First-principles data

Ag3Sn3Ge2As6 [I-43m] | r2SCAN, on the structure from HSEsol | optical relative permittivity at the r²SCAN level 16.01